Simulation summary

Formula; System; Method; Remark; Result
Ru(0001) (clean surface); "reaction Ru(tmm)(CO)3 → C7H5O3Ru* + H* (by C-H scission; Ru(tmm)(CO)3 = tricarbonyl(trimethylenemethane)ruthenium) at a full inhibitor layer of thiophene (bound by thiophene → C4H4S*; 2.5 per nm²), less one molecule per cell,, 1.57 nm² surface unit cell"; optB88-vdW//r2SCAN+rVV10; not checked against measurements; reaction energy to the adsorbed products, relative to the separated reactants -1.52 eV
2×1-reconstructed Si(100) with both atoms of each dimer terminated by one Cl apiece; reaction Cl* + AsH3 → AsH2* + HCl, 1.18 nm² surface unit cell; ωB97M-V//r2SCAN+rVV10 with a CCSD(T) cluster correction; not checked against measurements; E(separated products) − E(separated reactants) 0.24 eV
Mo(110) (clean surface); reaction benzotriazole → C6H4N3* + H* (by C-H scission), 1.12 nm² surface unit cell; RPBE//r2SCAN+rVV10; not checked against measurements; reaction energy to the adsorbed products, relative to the separated reactants -1.46 eV
the reaction MoO(NH3)(OH)* → MoO(H2O)(NH2)* on Mo/N-terminated β-Mo2N(001); -; r2SCAN+rVV10//rev-vdW-DF2; this method puts whole depositions too far uphill; ΔE of reaction with adsorbates at infinite separation 0.47 eV
a-SiO₂ with 4.1 F/nm²; reaction Ru(tmm)(CO)3 → Ru(tmm)(CO)2* + CO (Ru(tmm)(CO)3 = tricarbonyl(trimethylenemethane)ruthenium), 1.45 nm² surface unit cell; HSE06-D3(BJ)//r2SCAN+rVV10; "not checked against measurements; one patch of a glass that a learned potential made; the slab has a lower form"; "reaction energy to the adsorbed products, relative to the separated reactants 1.08 eV; E(separated products) − E(separated reactants) 1.24 eV; product desorption energy 0.17 eV"
Cu(111) (clean surface); "reaction [C6H5S]* + Ru(EtCp)2 → EtCp* + [C6H5S]Ru(EtCp) (Ru(EtCp)2 = bis(ethylcyclopentadienyl)ruthenium) at a full inhibitor layer of benzenethiol (bound by PhSH → C6H5S* + ½ H2; 5.4 per nm²), less one molecule per cell,, 1.48 nm² surface unit cell"; r2SCAN+rVV10; "not checked against measurements; the separated products may be too high"; E(separated products) − E(separated reactants) 2.29 eV
conversion of surface-bound RhCl(PF₃)₂ and Al(CH₃)₂ into surface-bound Al(CH₃)₂Cl and Rh(PF₃)₂ on Rh(211); -; rev-vdW-DF2; "this method puts whole depositions too far uphill; a bond is so stretched that an adsorbate may be little more than its pieces"; ΔE of reaction with adsorbates at infinite separation -0.02 eV
bare W(110); "reaction Mo(NtBu)2(NMe2)2 → Mo(NtBu)2(NMe2)* + NMe2* (Mo(NtBu)2(NMe2)2 = bis(tert-butylimido)bis(dimethylamido)molybdenum) at a full inhibitor layer of bis(dimethylamino)dimethylsilane (bound by SiMe2(NMe2)2 → SiC4H12N* + C2H6N*; 1.3 per nm²), less one molecule per cell,, 1.48 nm² cell"; optB88-vdW//r2SCAN+rVV10; "not checked against measurements; the inhibitors move aside, over an unknown barrier"; reaction energy to the adsorbed products, relative to the separated reactants -3.57 eV
the reaction CH2OH* → HCHO* + H* on Si-terminated C49-TiSi2(021) (axes a < c < b); -; rev-vdW-DF2; "not checked against measurements; the surface itself rearranges"; ΔE of reaction with adsorbates at infinite separation -0.45 eV
HCN(a) → CH(a) + N(a) on the Si-terminated (10-12) face of TaSi₂; -; r2SCAN+rVV10//rev-vdW-DF2; "not checked against measurements; the surface itself rearranges"; ΔE of reaction with adsorbates at infinite separation -1.03 eV
a-Si₃N₄ with 4.3 NH₂/nm² and 4.3 NH/nm²; reaction AlH3(NMe3) → AlH3* + NMe3 (AlH3(NMe3) = trihydrido(trimethylamine)aluminium), 1.16 nm² surface unit cell; ωB97M-V//r2SCAN+rVV10; "not checked against measurements; its edge-sharing tetrahedra may be unusually reactive; one patch of a glass that a learned potential made; the slab has a lower form"; "reaction energy to the adsorbed products, relative to the separated reactants -0.96 eV; E(separated products) − E(separated reactants) -0.31 eV; product desorption energy 0.65 eV"
Co(CO)(NO)* → Co(NO)* + CO* on Co/Si-terminated CoSi₂(110); -; RPBE//rev-vdW-DF2; this method puts whole depositions too far uphill; ΔE of reaction with adsorbates at infinite separation -0.69 eV
reaction AlCpI2* → AlCpI* + I* on Al/Co-terminated CoAl(110); -; optB88-vdW//rev-vdW-DF2; "this method puts whole depositions too far uphill; a bond is so stretched that an adsorbate may be little more than its pieces; close to its periodic image, so may depend on the cell's size"; ΔE of reaction with adsorbates at infinite separation 0.00 eV
Al(CH₃)₂ClF(ads) → Al(CH₃)ClF(ads) + CH₃(ads) on γ-TiAl(110) with Al termination; -; r2SCAN+rVV10//rev-vdW-DF2; "this method puts whole depositions too far uphill; the slab's lower magnetic state isn't used"; ΔE of reaction with adsorbates at infinite separation -0.02 eV
decomposition step of surface-bound cyclic CH₂CH₂CH₂CH₂CH₂CH to cyclic CH₂CH₂CH₂CH₂CHCH plus adsorbed H on Ir(111); -; RPBE//rev-vdW-DF2; not checked against measurements; ΔE of reaction with adsorbates at infinite separation -0.04 eV
the reaction Al(CH3CH(CH2)CH3)3F* → Al(CH3CH(CH2)CH3)2F* + CH3CH(CH2)CH3* on Al-terminated Al3Ti(110); -; r2SCAN+rVV10//rev-vdW-DF2; this method puts whole depositions too far uphill; ΔE of reaction with adsorbates at infinite separation -0.24 eV